Computed values

* SrZn2InGe in I4mm: PET-OMAD-S (machine-learned potential) lowest ω_opt(Γ) (< 0 if imaginary) 32.08 1/cm
* Ni₂CuAuS₈ in C2/m: PBEsol+DMFT largest persistent d-electron local moment in the paramagnet 0.163 μB, largest instantaneous d-electron local moment 1.114 μB, quasiparticle mass enhancement 1/Z 1.184
* C₈H₆Cl₄ in P1̄, with the lattice vectors of C₈H₆Br₄: r2SCAN+D3(BJ) (remark: doubtful) harmonic average of the effective mass of holes over crystal directions 4.198 m₀
* KGaBr₆ in P1: DFT-r2SCAN calculated band gap Eg 2.46 eV
* InGaSSe in R3m, +0.8% equibiaxial strain in (0001): HSE06+D3 lattice constant a 3.830 Å, c lattice constant 49.39 Å, mass density 4.692 g/cm³, average nearest-neighbour interatomic distance 2.498 Å, shortest Ga nearest-neighbour distance 2.408 Å, maximum distance from Ga to its first-shell neighbors 2.631 Å
* IrRhPt₄Al₈ in P2/m: optPBE-vdW ΔHf -1.01 eV atom⁻¹
* Zr₂Si (dizirconium silicide) in I4/mcm, under uniaxial strain of -0.75% in the [001] direction: LAK density of states N(E) averaged over approximately EF ± 0.2 eV 0.412 states/eV per atom
* Ge₄RuP₄ in P1: MVS calculated band gap Eg 1.40 eV